First-principles data

Task: estimate the BEEF-vdW result for ordered CdSnSe0.25S1.25Te0.5 in I4mm, #107 (remark: doubtful: it includes the strain energy of another functional's geometry).
Answer: energy of mixing from Cd2Sn2Se3Te and Cd2Sn2S3Te in the P4mm structure 4.955 meV/atom